r²SCAN+rVV10 gives the Ir3Ge7(110) (Im-3m)/AlSb(110) (F-43m) interface (remark: this method failed a lab check: work of separation) a work of separation of 1.57 J/m².

r²SCAN+rVV10 predicts that P63mc GaN(10-10) on Pnma Sr2Si(100) has a work of separation of 1.58 J/m², a shortest distance across of 2.48 Å and an interface dipole of 1.72 eV.

r²SCAN+rVV10 gives La(001) on a BaO-terminated cubic perovskite-structured BaZrO3(001) substrate (remark: this method failed its lab check) a work of separation of 1.13 J/m², a work of adhesion (at most twice the metal's surface energy) of 1.13 J/m² and a contact angle of 70 degrees.

r²SCAN+rVV10 predicts that P2/c InTaO4(010) on P63mc ZnO(10-10) has a work of separation of 1.93 J/m², a shortest distance across of 1.97 Å and an interface dipole of -0.37 eV.

r²SCAN+rVV10 predicts that P21212 Pd7Se4(100) on Cmcm Ta3N5(110) (remark: this method failed a lab check: work of separation) has a work of separation of 1.65 J/m².

r²SCAN+rVV10 predicts that the Mo2C(101) (Pbcn)/Ti5Si4(100) (P41212) interface has a work of separation of 4.51 J/m², a shortest distance across of 2.08 Å and a contact potential of -0.25 eV.

r²SCAN+rVV10 predicts that Cr(110) on a K-terminated cubic perovskite-structured KMgF3(001) substrate (remark: this method failed a lab check: a work of adhesion's change between two substrates) has a work of separation of 0.37 J/m², a work of adhesion (at most twice the metal's surface energy) of 0.37 J/m² and a contact angle of 152 degrees.

r²SCAN+rVV10 gives the Cr2AlC(0001) (P63/mmc)/Cu2CdSiTe4(110) (I-42m) interface (remark: this method failed a lab check: work of separation) a work of separation of 2.65 J/m².

r²SCAN+rVV10 gives the ScPd3(100) (Pm-3m)/CdSe(100) (F-43m) interface (remark: this method failed a lab check: work of separation) a work of separation of 2.05 J/m².

r²SCAN+rVV10 predicts that P63/mmc AuSn(0001) on P6/mmm NbB2(10-11) has a work of separation of 1.57 J/m², a shortest distance across of 2.17 Å and a contact potential of -0.26 eV.

r²SCAN+rVV10 gives Ta(110) on TiAl-ended Ti3AlN(001) (antiperovskite structure) a work of separation of 3.58 J/m², a work of adhesion (at most twice the metal's surface energy) of 3.58 J/m², a contact angle of 75 degrees and a spacing of 2.35 Å.

r²SCAN+rVV10 gives Zr(0001) on LaOBr(001) (matlockite structure) (remark: this method failed a lab check: a work of adhesion's change between two substrates) a work of separation of 0.77 J/m², a work of adhesion (at most twice the metal's surface energy) of 0.77 J/m² and a contact angle of 127 degrees.

r²SCAN+rVV10 gives Cr(110) on a C-terminated tungsten carbide-structured WC(0001) substrate a work of separation of 7.33 J/m², a work of adhesion (at most twice the metal's surface energy) of 6.27 J/m², a contact angle of 0 degrees and a spacing of 1.29 Å.

r²SCAN+rVV10 predicts that Pnma PtSi(101) on P63/mmc Mg(0001) has a work of separation of 2.56 J/m², a shortest distance across of 2.68 Å and a contact potential of 1.17 eV.

r²SCAN+rVV10 gives the CaPtO3(110) (Cmcm)/Sr3P2O8(01-12) (R-3m) interface a work of separation of 1.69 J/m², a shortest distance across of 2.11 Å and an interface dipole of 1.99 eV.

r²SCAN+rVV10 gives Pb(111) on a C49-structured HfSi2(101) substrate a work of separation of 1.25 J/m², a work of adhesion (at most twice the metal's surface energy) of 0.93 J/m², a contact angle of 0 degrees and a spacing of 2.23 Å.